Relaxed structures from a DFT study of Ta on Ni's site at the 1/2⟨110⟩ edge dislocation in Ni (Fm-3m)

They can include metastable forms and reference structures, such as a clean host or a free molecule. Learned potentials proposed many of the starting structures, and made any amorphous part.

The defect in the dipole's cell (Ni743Ta, net moment 474.2 μB), relaxed in RPBE with the first 504 atoms held:
744
Lattice="39.1815 0 0 0.065 24.6281 2.177 0 0 8.7077" pbc="T T T"
Ni 5.108 1.244 0.644
Ni 7.734 1.296 0.631
Ni 10.379 1.299 0.629
Ni 13.014 1.258 0.639
Ni 28.683 6.847 0.636
Ni 23.668 6.92 0.636
Ni 26.174 6.865 0.636
Ni 31.193 6.863 0.636
Ni 33.701 6.915 0.635
Ni 21.172 7.009 0.636
Ni 36.202 7.001 0.634
Ni 18.698 7.128 0.649
Ni 38.684 7.111 0.64
Ni 36.464 0.9 0.699
Ni 39.068 1.021 0.682
Ni 2.495 1.144 0.663
Ni 15.633 1.165 0.658
Ni 1.95 7.242 0.672
Ni 16.267 7.271 0.694
Ni 4.35 7.377 0.751
Ni 13.881 7.39 0.792
Ni 6.726 7.414 0.866
Ni 9.112 7.386 0.933
Ni 11.504 7.396 0.901
Ni 17.029 3.124 1.344
Ni 3.725 3.226 1.322
Ni 14.4 3.247 1.309
Ni 6.372 3.305 1.284
Ni 9.052 3.316 1.261
Ni 11.738 3.307 1.273
Ni 32.53 2.794 1.404
Ni 35.106 2.874 1.392
Ni 19.637 2.994 1.37
Ni 37.691 2.981 1.375
Ni 1.107 3.103 1.352
Ni 24.971 8.947 1.364
Ni 27.45 8.913 1.356
Ni 29.931 8.911 1.356
Ni 32.411 8.943 1.363
Ni 22.498 9.021 1.375
Ni 34.887 9.013 1.372
Ni 20.04 9.131 1.393
Ni 37.35 9.117 1.386
Ni 0.614 9.246 1.412
Ni 17.6 9.268 1.424
Ni 3.046 9.382 1.454
Ni 15.171 9.404 1.471
Ni 5.475 9.473 1.51
Ni 12.743 9.474 1.529
Ni 37.196 15.342 1.452
Ni 0.458 15.472 1.48
Ni 2.919 15.581 1.495
Ni 15.308 15.595 1.495
Ni 5.393 15.655 1.505
Ni 7.874 15.692 1.512
Ni 10.355 15.694 1.513
Ni 12.835 15.663 1.506
Ni 7.901 9.487 1.557
Ni 10.321 9.48 1.565
Ni 7.706 5.32 1.839
Ni 10.4 5.315 1.826
Ni 4.979 5.29 1.928
Ni 13.115 5.297 1.888
Ni 18.449 5.08 2.047
Ni 2.304 5.186 2.016
Ni 15.824 5.208 1.991
Ni 26.131 4.813 2.101
Ni 28.675 4.793 2.104
Ni 31.219 4.811 2.102
Ni 23.583 4.872 2.093
Ni 33.765 4.868 2.095
Ni 21.026 4.964 2.076
Ni 36.318 4.956 2.081
Ni 38.884 5.065 2.058
Ni 33.618 11.035 2.101
Ni 36.073 11.129 2.122
Ni 38.519 11.255 2.146
Ni 6.521 23.87 2.143
Ni 9.123 23.899 2.14
Ni 11.729 23.88 2.143
Ni 18.88 11.273 2.152
Ni 1.777 11.389 2.175
Ni 16.441 11.41 2.183
Ni 4.22 11.498 2.208
Ni 13.998 11.509 2.219
Ni 6.668 11.551 2.242
Ni 38.304 17.478 2.225
Ni 1.602 17.592 2.234
Ni 4.101 17.68 2.233
Ni 6.608 17.737 2.232
Ni 11.627 17.743 2.233
Ni 14.134 17.693 2.233
Ni 9.118 17.758 2.233
Ni 35.293 23.446 2.207
Ni 37.903 23.568 2.189
Ni 1.325 23.69 2.171
Ni 16.931 23.709 2.169
Ni 3.924 23.797 2.155
Ni 14.329 23.814 2.152
Ni 9.111 11.559 2.261
Ni 11.552 11.55 2.251
Ni 1.19 1.083 2.85
Ni 16.941 1.103 2.846
Ni 3.801 1.199 2.83
Ni 14.324 1.217 2.825
Ni 6.419 1.277 2.813
Ni 9.055 1.302 2.806
Ni 11.7 1.285 2.81
Ni 29.938 6.85 2.813
Ni 24.92 6.888 2.813
Ni 27.428 6.852 2.813
Ni 32.447 6.885 2.813
Ni 22.418 6.961 2.812
Ni 34.953 6.954 2.812
Ni 19.931 7.065 2.817
Ni 37.446 7.053 2.812
Ni 0.732 7.174 2.829
Ni 17.476 7.196 2.843
Ni 34.812 13.142 2.85
Ni 35.164 0.845 2.885
Ni 37.765 0.959 2.868
Ni 3.156 7.313 2.882
Ni 15.07 7.342 2.914
Ni 37.253 13.266 2.881
Ni 0.512 13.399 2.909
Ni 17.709 13.417 2.911
Ni 2.961 13.516 2.931
Ni 15.26 13.531 2.935
Ni 5.305 19.762 2.947
Ni 7.85 19.805 2.942
Ni 10.393 19.809 2.942
Ni 12.938 19.773 2.947
Ni 5.539 7.412 2.986
Ni 12.693 7.405 3.028
Ni 5.42 13.593 2.951
Ni 7.882 13.627 2.967
Ni 10.342 13.628 2.97
Ni 12.802 13.6 2.956
Ni 36.792 19.465 3.01
Ni 0.195 19.583 2.977
Ni 2.755 19.685 2.958
Ni 15.489 19.701 2.958
Ni 7.917 7.398 3.088
Ni 10.31 7.385 3.107
Ni 7.709 3.316 3.446
Ni 10.396 3.313 3.439
Ni 38.988 3.041 3.541
Ni 18.335 3.058 3.535
Ni 2.413 3.166 3.515
Ni 15.718 3.189 3.505
Ni 5.044 3.275 3.48
Ni 13.074 3.287 3.467
Ni 26.21 8.926 3.536
Ni 28.69 8.908 3.532
Ni 31.171 8.923 3.536
Ni 23.733 8.979 3.546
Ni 33.65 8.973 3.544
Ni 33.817 2.83 3.576
Ni 36.397 2.925 3.561
Ni 21.267 9.072 3.56
Ni 36.121 9.061 3.555
Ni 18.818 9.197 3.583
Ni 38.576 9.179 3.574
Ni 1.832 9.315 3.608
Ni 16.385 9.34 3.623
Ni 35.98 15.273 3.609
Ni 38.416 15.409 3.645
Ni 3.975 21.765 3.647
Ni 6.55 21.832 3.638
Ni 11.697 21.841 3.638
Ni 14.274 21.78 3.647
Ni 9.123 21.859 3.636
Ni 4.26 9.437 3.658
Ni 13.957 9.45 3.677
Ni 6.689 9.487 3.714
Ni 9.111 9.482 3.743
Ni 11.531 9.481 3.729
Ni 1.686 15.53 3.666
Ni 16.54 15.546 3.665
Ni 4.155 15.623 3.677
Ni 14.072 15.634 3.678
Ni 6.633 15.678 3.686
Ni 9.115 15.697 3.69
Ni 11.595 15.683 3.687
Ni 37.983 21.548 3.684
Ni 1.394 21.666 3.663
Ni 9.055 5.318 4.001
Ni 11.751 5.312 4.023
Ni 6.346 5.315 4.052
Ni 14.48 5.262 4.12
Ni 19.742 5.019 4.241
Ni 37.598 5.008 4.248
Ni 0.997 5.125 4.218
Ni 17.145 5.144 4.201
Ni 3.63 5.245 4.156
Ni 24.858 4.838 4.275
Ni 27.404 4.798 4.28
Ni 29.947 4.797 4.28
Ni 32.491 4.835 4.277
Ni 22.306 4.915 4.263
Ni 35.04 4.909 4.266
Ni 32.387 11.005 4.269
Ni 34.847 11.077 4.288
Ni 37.297 11.19 4.31
Ni 0.557 11.322 4.337
Ni 17.661 11.343 4.344
Ni 2.625 23.747 4.339
Ni 5.222 23.839 4.325
Ni 15.63 23.765 4.337
Ni 7.821 23.89 4.318
Ni 10.426 23.895 4.318
Ni 13.029 23.852 4.323
Ni 2.998 11.449 4.368
Ni 5.444 11.532 4.402
Ni 12.774 11.536 4.413
Ni 15.22 11.467 4.377
Ni 7.89 11.559 4.431
Ni 10.331 11.557 4.436
Ni 37.078 17.414 4.389
Ni 0.359 17.538 4.409
Ni 2.849 17.64 4.411
Ni 5.354 17.713 4.409
Ni 12.881 17.723 4.41
Ni 15.385 17.654 4.41
Ni 7.863 17.752 4.409
Ni 10.373 17.755 4.41
Ni 36.598 23.506 4.375
Ni 39.206 23.63 4.357
Ni 39.068 1.021 5.036
Ni 2.495 1.144 5.017
Ni 5.109 1.244 4.998
Ni 15.633 1.165 5.012
Ni 7.734 1.296 4.985
Ni 10.379 1.299 4.983
Ni 13.014 1.258 4.993
Ni 28.683 6.847 4.99
Ni 23.668 6.92 4.989
Ni 26.174 6.865 4.99
Ni 31.193 6.863 4.99
Ni 33.701 6.915 4.989
Ni 21.172 7.009 4.99
Ni 36.202 7.001 4.988
Ni 18.698 7.128 5.003
Ni 38.684 7.111 4.994
Ni 1.95 7.242 5.026
Ni 16.267 7.271 5.048
Ni 36.033 13.2 5.043
Ni 36.464 0.9 5.053
Ni 4.35 7.376 5.105
Ni 13.881 7.39 5.146
Ni 38.473 13.333 5.073
Ni 1.735 13.461 5.097
Ni 16.486 13.479 5.1
Ni 4.189 13.56 5.118
Ni 6.651 13.615 5.137
Ni 9.112 13.63 5.148
Ni 11.572 13.618 5.142
Ni 14.032 13.571 5.123
Ni 1.477 19.636 5.143
Ni 4.031 19.727 5.128
Ni 14.212 19.741 5.128
Ni 6.578 19.788 5.12
Ni 9.122 19.812 5.119
Ni 11.665 19.796 5.121
Ni 6.726 7.414 5.22
Ni 38.089 19.525 5.168
Ni 9.112 7.386 5.287
Ni 11.504 7.395 5.255
Ni 6.372 3.305 5.638
Ni 9.051 3.316 5.615
Ni 11.738 3.307 5.626
Ni 35.106 2.874 5.746
Ni 19.637 2.994 5.724
Ni 37.691 2.981 5.728
Ni 1.107 3.103 5.706
Ni 17.029 3.124 5.698
Ni 3.725 3.226 5.675
Ni 14.4 3.247 5.663
Ni 24.971 8.947 5.717
Ni 27.45 8.913 5.71
Ni 29.931 8.911 5.71
Ni 32.411 8.943 5.716
Ni 22.498 9.021 5.729
Ni 34.887 9.013 5.726
Ni 20.04 9.131 5.746
Ni 37.35 9.117 5.739
Ni 32.53 2.794 5.758
Ni 0.614 9.246 5.765
Ni 17.6 9.268 5.778
Ni 3.046 9.382 5.808
Ni 15.171 9.404 5.825
Ni 37.196 15.342 5.806
Ni 0.458 15.472 5.834
Ni 2.919 15.581 5.849
Ni 15.308 15.595 5.849
Ni 0.1 21.609 5.85
Ni 2.686 21.719 5.832
Ni 15.564 21.736 5.831
Ni 5.263 21.803 5.819
Ni 12.985 21.815 5.818
Ni 7.837 21.851 5.813
Ni 10.41 21.855 5.814
Ni 5.475 9.473 5.864
Ni 7.901 9.487 5.911
Ni 10.321 9.48 5.919
Ni 12.743 9.474 5.883
Ni 5.393 15.655 5.858
Ni 7.874 15.692 5.866
Ni 10.355 15.694 5.867
Ni 12.835 15.663 5.86
Ni 36.681 21.485 5.874
Ni 7.706 5.32 6.193
Ni 10.4 5.315 6.18
Ni 13.115 5.297 6.241
Ni 15.824 5.208 6.345
Ni 4.98 5.29 6.282
Ni 23.583 4.872 6.447
Ni 33.765 4.868 6.449
Ni 21.026 4.964 6.43
Ni 36.318 4.956 6.435
Ni 18.449 5.08 6.401
Ni 38.884 5.065 6.412
Ni 2.304 5.186 6.37
Ni 26.131 4.813 6.455
Ni 28.675 4.793 6.458
Ni 31.219 4.811 6.456
Ni 33.618 11.035 6.455
Ni 36.073 11.129 6.476
Ni 18.88 11.273 6.506
Ni 38.519 11.255 6.5
Ni 1.777 11.389 6.529
Ni 16.441 11.41 6.537
Ni 37.903 23.568 6.542
Ni 1.325 23.69 6.525
Ni 16.931 23.709 6.523
Ni 3.924 23.797 6.508
Ni 14.329 23.814 6.506
Ni 6.521 23.87 6.497
Ni 9.123 23.899 6.494
Ni 11.729 23.88 6.496
Ni 4.22 11.498 6.562
Ni 13.998 11.509 6.572
Ni 6.668 11.551 6.596
Ni 9.111 11.559 6.614
Ni 11.552 11.55 6.605
Ni 38.304 17.478 6.579
Ni 1.602 17.592 6.588
Ni 4.101 17.68 6.587
Ni 6.608 17.737 6.586
Ni 11.627 17.743 6.587
Ni 14.134 17.693 6.587
Ni 9.118 17.758 6.587
Ni 35.293 23.446 6.561
Ni 35.164 0.845 7.239
Ni 37.765 0.959 7.222
Ni 1.19 1.083 7.204
Ni 16.941 1.103 7.2
Ni 3.801 1.199 7.184
Ni 14.324 1.217 7.179
Ni 6.419 1.277 7.167
Ni 9.056 1.302 7.16
Ni 11.699 1.285 7.164
Ni 29.938 6.85 7.167
Ni 24.92 6.888 7.167
Ni 27.428 6.852 7.167
Ni 32.447 6.885 7.167
Ni 22.418 6.961 7.166
Ni 34.953 6.954 7.166
Ni 19.931 7.065 7.171
Ni 37.446 7.053 7.167
Ni 0.732 7.174 7.183
Ni 17.476 7.196 7.197
Ni 3.156 7.313 7.236
Ni 34.812 13.142 7.204
Ni 37.253 13.266 7.235
Ni 15.07 7.342 7.268
Ni 5.539 7.412 7.34
Ni 0.512 13.399 7.263
Ni 17.709 13.417 7.265
Ni 2.961 13.516 7.285
Ni 15.26 13.531 7.289
Ni 5.42 13.593 7.305
Ni 7.882 13.627 7.321
Ni 10.342 13.628 7.324
Ni 12.802 13.6 7.31
Ni 0.195 19.583 7.331
Ni 2.755 19.685 7.312
Ni 15.489 19.701 7.312
Ni 5.305 19.762 7.3
Ni 7.85 19.805 7.296
Ni 10.393 19.809 7.296
Ni 12.938 19.773 7.301
Ni 7.917 7.398 7.442
Ni 12.694 7.405 7.382
Ni 36.792 19.465 7.364
Ni 10.31 7.385 7.461
Ni 5.044 3.275 7.834
Ni 7.709 3.316 7.8
Ni 10.396 3.314 7.793
Ni 13.074 3.287 7.821
Ni 33.817 2.83 7.93
Ni 36.397 2.925 7.915
Ni 38.988 3.041 7.895
Ni 18.335 3.058 7.889
Ni 2.413 3.167 7.869
Ni 15.718 3.19 7.859
Ni 26.21 8.926 7.89
Ni 28.69 8.908 7.886
Ni 31.171 8.923 7.89
Ni 23.733 8.979 7.9
Ni 33.65 8.973 7.898
Ni 21.267 9.072 7.914
Ni 36.121 9.061 7.909
Ni 18.818 9.197 7.937
Ni 38.576 9.179 7.928
Ni 1.832 9.315 7.962
Ni 16.385 9.34 7.977
Ni 4.26 9.437 8.012
Ni 13.957 9.45 8.031
Ni 35.98 15.273 7.963
Ni 38.416 15.409 7.999
Ni 1.686 15.53 8.02
Ni 16.54 15.546 8.019
Ni 4.155 15.623 8.031
Ni 14.072 15.634 8.032
Ni 6.633 15.678 8.04
Ni 9.115 15.697 8.045
Ni 11.595 15.683 8.042
Ni 37.984 21.548 8.038
Ni 1.394 21.666 8.017
Ni 3.975 21.765 8.001
Ni 6.55 21.832 7.992
Ni 11.697 21.841 7.992
Ni 14.274 21.78 8.001
Ni 9.123 21.859 7.99
Ni 6.689 9.487 8.068
Ni 9.111 9.482 8.098
Ni 11.531 9.481 8.083
Ni 6.346 5.315 8.406
Ni 9.054 5.318 8.355
Ni 11.751 5.312 8.377
Ni 3.63 5.245 8.51
Ni 14.48 5.262 8.474
Ni 24.858 4.838 8.629
Ni 27.404 4.798 8.634
Ni 29.947 4.797 8.635
Ni 32.491 4.835 8.631
Ni 22.306 4.915 8.617
Ni 35.04 4.909 8.62
Ni 19.742 5.019 8.595
Ni 37.598 5.008 8.602
Ni 0.997 5.125 8.572
Ni 17.145 5.144 8.556
Ni 32.387 11.005 8.623
Ni 34.847 11.077 8.642
Ni 37.297 11.19 8.664
Ni 0.557 11.322 8.691
Ni 17.661 11.343 8.698
Ni 2.998 11.449 8.722
Ni 15.22 11.467 8.731
Ni 37.078 17.414 8.743
Ni 36.598 23.506 8.729
Ni 39.206 23.63 8.711
Ni 2.625 23.747 8.694
Ni 5.222 23.839 8.679
Ni 15.63 23.765 8.691
Ni 7.821 23.89 8.672
Ni 10.426 23.895 8.672
Ni 13.029 23.852 8.677
Ni 5.444 11.532 8.757
Ni 12.774 11.536 8.767
Ni 7.89 11.559 8.785
Ni 10.331 11.557 8.79
Ni 0.359 17.538 8.763
Ni 2.85 17.64 8.765
Ni 5.354 17.713 8.763
Ni 12.881 17.723 8.764
Ni 15.385 17.654 8.764
Ni 7.863 17.752 8.763
Ni 10.373 17.755 8.764
Ni 36.033 13.2 9.397
Ni 38.473 13.333 9.427
Ni 1.735 13.461 9.452
Ni 16.486 13.479 9.454
Ni 4.189 13.56 9.472
Ni 6.651 13.615 9.491
Ni 9.112 13.63 9.502
Ni 11.572 13.618 9.496
Ni 14.032 13.571 9.477
Ni 38.089 19.525 9.522
Ni 1.477 19.636 9.497
Ni 4.031 19.727 9.482
Ni 14.212 19.741 9.482
Ni 6.578 19.788 9.475
Ni 9.121 19.812 9.473
Ni 11.665 19.796 9.475
Ni 36.681 21.485 10.228
Ni 0.1 21.609 10.204
Ni 2.686 21.719 10.186
Ni 15.564 21.736 10.185
Ni 5.263 21.803 10.173
Ni 12.985 21.815 10.173
Ni 7.837 21.851 10.168
Ni 10.41 21.855 10.168
Ni 26.06 0.733 0.716
Ni 28.666 0.708 0.72
Ni 31.268 0.728 0.721
Ni 23.458 0.808 0.707
Ni 33.867 0.798 0.715
Ni 20.856 0.914 0.694
Ni 18.246 1.04 0.678
Ni 24.807 2.799 1.399
Ni 27.382 2.753 1.405
Ni 29.956 2.753 1.406
Ni 22.226 2.885 1.387
Ni 25.064 15.112 1.358
Ni 32.339 15.125 1.353
Ni 22.639 15.216 1.413
Ni 34.766 15.208 1.409
Ni 20.213 15.358 1.454
Ni 17.769 15.489 1.48
Ni 26.33 17.14 1.949
Ni 28.702 17.211 1.938
Ni 31.091 17.188 1.995
Ni 23.773 11.037 2.106
Ni 26.234 10.983 2.086
Ni 28.697 10.967 2.076
Ni 31.157 10.985 2.084
Ni 21.321 11.14 2.127
Ni 23.958 17.225 2.115
Ni 33.466 17.218 2.107
Ni 35.862 17.345 2.19
Ni 21.556 17.362 2.195
Ni 19.111 17.494 2.225
Ni 16.631 17.606 2.232
Ni 27.406 23.312 2.226
Ni 30.049 23.303 2.228
Ni 24.769 23.363 2.215
Ni 32.682 23.353 2.225
Ni 22.151 23.459 2.2
Ni 19.535 23.586 2.187
Ni 27.481 13.033 2.793
Ni 29.922 13.04 2.791
Ni 25.033 13.061 2.82
Ni 32.367 13.065 2.816
Ni 27.363 0.713 2.894
Ni 29.976 0.72 2.904
Ni 24.759 0.765 2.889
Ni 32.57 0.759 2.897
Ni 22.151 0.864 2.882
Ni 19.549 0.977 2.864
Ni 22.585 13.146 2.853
Ni 20.149 13.281 2.885
Ni 20.603 19.48 3.004
Ni 18.037 19.6 2.975
Ni 34.163 19.348 3.073
Ni 23.245 19.366 3.067
Ta 26.009 19.27 3.195
Ni 28.748 19.285 3.215
Ni 31.467 19.285 3.171
Ni 26.285 15.096 3.509
Ni 28.704 15.112 3.479
Ni 31.124 15.112 3.505
Ni 28.668 2.747 3.583
Ni 23.518 2.837 3.571
Ni 26.095 2.769 3.58
Ni 31.243 2.769 3.583
Ni 20.933 2.937 3.557
Ni 23.851 15.146 3.559
Ni 33.552 15.156 3.559
Ni 21.427 15.287 3.612
Ni 18.992 15.425 3.646
Ni 32.749 21.323 3.745
Ni 22.047 21.442 3.706
Ni 24.667 21.354 3.744
Ni 35.377 21.425 3.711
Ni 19.441 21.568 3.683
Ni 16.852 21.685 3.663
Ni 27.412 21.315 3.78
Ni 30.084 21.289 3.768
Ni 27.516 17.204 4.134
Ni 29.903 17.202 4.128
Ni 32.279 17.185 4.228
Ni 25.003 11.005 4.273
Ni 27.465 10.973 4.256
Ni 29.926 10.974 4.255
Ni 22.545 11.084 4.293
Ni 20.099 11.205 4.316
Ni 25.114 17.134 4.252
Ni 22.749 17.287 4.335
Ni 34.66 17.275 4.332
Ni 20.334 17.429 4.39
Ni 17.873 17.553 4.407
Ni 26.083 23.332 4.398
Ni 28.758 23.328 4.417
Ni 31.373 23.325 4.406
Ni 23.434 23.43 4.395
Ni 33.989 23.396 4.393
Ni 20.837 23.525 4.371
Ni 18.23 23.65 4.355
Ni 18.246 1.04 5.033
Ni 26.258 13.042 4.983
Ni 28.7 13.04 4.965
Ni 31.143 13.048 4.978
Ni 23.809 13.095 5.015
Ni 33.59 13.097 5.01
Ni 21.368 13.213 5.047
Ni 26.06 0.73 5.065
Ni 28.662 0.702 5.073
Ni 31.272 0.732 5.079
Ni 23.46 0.802 5.06
Ni 33.868 0.798 5.069
Ni 20.853 0.915 5.051
Ni 18.93 13.351 5.076
Ni 16.762 19.653 5.143
Ni 21.917 19.419 5.204
Ni 35.485 19.403 5.213
Ni 19.324 19.542 5.166
Ni 24.577 19.296 5.317
Ni 32.809 19.306 5.302
Ni 27.423 19.289 5.418
Ni 30.097 19.283 5.375
Ni 22.228 2.881 5.741
Ni 25.07 15.1 5.727
Ni 27.492 15.112 5.669
Ni 29.912 15.113 5.663
Ni 32.337 15.124 5.707
Ni 29.954 2.75 5.76
Ni 24.807 2.798 5.752
Ni 27.382 2.752 5.758
Ni 22.642 15.216 5.764
Ni 34.765 15.208 5.762
Ni 20.213 15.358 5.808
Ni 17.769 15.489 5.834
Ni 18.146 21.628 5.85
Ni 26.027 21.281 5.915
Ni 31.42 21.298 5.937
Ni 23.355 21.379 5.902
Ni 34.065 21.367 5.904
Ni 20.742 21.504 5.872
Ni 28.754 21.295 5.957
Ni 26.318 17.194 6.336
Ni 28.709 17.214 6.291
Ni 31.093 17.189 6.348
Ni 26.234 10.984 6.44
Ni 28.696 10.971 6.43
Ni 31.157 10.984 6.437
Ni 23.773 11.038 6.46
Ni 21.321 11.141 6.48
Ni 23.94 17.211 6.47
Ni 33.467 17.216 6.461
Ni 35.862 17.345 6.544
Ni 21.551 17.36 6.547
Ni 19.533 23.587 6.541
Ni 19.11 17.494 6.579
Ni 16.632 17.607 6.587
Ni 27.403 23.298 6.569
Ni 30.061 23.312 6.591
Ni 24.767 23.35 6.56
Ni 32.683 23.354 6.578
Ni 22.143 23.462 6.56
Ni 27.479 13.04 7.147
Ni 29.922 13.04 7.143
Ni 27.361 0.711 7.249
Ni 24.76 0.762 7.243
Ni 22.16 0.854 7.232
Ni 19.552 0.976 7.219
Ni 25.033 13.06 7.179
Ni 32.367 13.065 7.17
Ni 22.587 13.15 7.208
Ni 20.149 13.282 7.239
Ni 29.965 0.708 7.252
Ni 32.569 0.759 7.252
Ni 18.042 19.6 7.33
Ni 34.157 19.347 7.428
Ni 23.22 19.353 7.426
Ni 20.618 19.482 7.361
Ni 26.004 19.285 7.527
Ni 31.444 19.287 7.53
Ni 28.783 19.283 7.576
Ni 28.707 15.111 7.835
Ni 28.669 2.745 7.936
Ni 23.518 2.836 7.924
Ni 26.095 2.77 7.933
Ni 31.241 2.767 7.936
Ni 20.934 2.936 7.909
Ni 26.285 15.111 7.867
Ni 31.126 15.112 7.858
Ni 23.854 15.156 7.921
Ni 33.552 15.156 7.912
Ni 21.429 15.287 7.966
Ni 18.993 15.426 8
Ni 19.443 21.567 8.037
Ni 16.853 21.685 8.016
Ni 24.695 21.319 8.077
Ni 27.379 21.277 8.105
Ni 30.085 21.293 8.132
Ni 32.746 21.323 8.098
Ni 22.051 21.44 8.064
Ni 35.376 21.424 8.065
Ni 27.519 17.201 8.463
Ni 29.904 17.201 8.487
Ni 25.003 11.004 8.627
Ni 27.465 10.972 8.609
Ni 29.927 10.973 8.608
Ni 22.545 11.084 8.646
Ni 25.135 17.187 8.566
Ni 32.28 17.187 8.581
Ni 20.099 11.205 8.669
Ni 22.758 17.286 8.695
Ni 34.66 17.275 8.686
Ni 20.339 17.43 8.745
Ni 26.085 23.335 8.733
Ni 23.463 23.399 8.737
Ni 33.989 23.396 8.747
Ni 20.84 23.523 8.727
Ni 18.231 23.65 8.709
Ni 17.875 17.553 8.761
Ni 28.722 23.295 8.758
Ni 31.372 23.325 8.763
Ni 26.257 13.042 9.335
Ni 28.705 13.03 9.317
Ni 31.145 13.048 9.331
Ni 23.807 13.095 9.369
Ni 33.59 13.096 9.364
Ni 21.367 13.213 9.4
Ni 18.93 13.351 9.43
Ni 19.326 19.542 9.519
Ni 16.762 19.653 9.496
Ni 24.613 19.313 9.632
Ni 21.927 19.418 9.569
Ni 35.486 19.403 9.565
Ni 27.38 19.274 9.708
Ni 30.095 19.281 9.743
Ni 32.81 19.307 9.654
Ni 27.506 15.081 10.017
Ni 29.917 15.112 10.018
Ni 23.375 21.375 10.248
Ni 20.745 21.503 10.226
Ni 18.146 21.628 10.203
Ni 26.036 21.311 10.271
Ni 28.722 21.279 10.301
Ni 31.42 21.297 10.293
Ni 34.065 21.367 10.257
